Calculated properties

HSE06 run on O7PtS2 (Pnc2, No. 30) finished: computed band gap E_g = 3.63 eV
DD-r2SCANH with spin-orbit coupling run on elpasolite Cs2NaLaF6 (Fm-3m) finished: computed band gap E_g = 11.87 eV
r²SCAN run on Be2H6Mg (I-42d, No. 122) finished: computed band gap E_g = 5.06 eV
r2SCAN+rVV10 run on CsLaO2 (P63/mmc, No. 194) finished: computed band gap E_g = 3.32 eV
HSEsol run on HfLuO4Rb (Pmmn, No. 59) finished: computed band gap E_g = 5.43 eV
r²SCAN run on Ga4IrY (Pmma, No. 51) finished: computed band gap E_g = 0.00 eV
HSE06 run on As4GeTe7 (C2/m, No. 12) finished: computed band gap E_g = 0.23 eV
HSE06 run on CuTeSeBr (P21/c) finished: computed band gap E_g = 1.21 eV
r²SCAN run on MnO (manganous oxide) (Pmn21, No. 31) finished: computed band gap E_g = 0.53 eV [expt.: MnO (Fm-3m): band gap 3.6 eV (298 K)]
r2SCAN+U run on CaO4SrV (C2, No. 5) finished: computed band gap E_g = 0.94 eV
HSEsol run on RbCuZnS2 (I-4m2) finished: computed band gap E_g = 2.46 eV
r²SCAN run on BKO8S2 (I-4, No. 82) finished: computed band gap E_g = 6.95 eV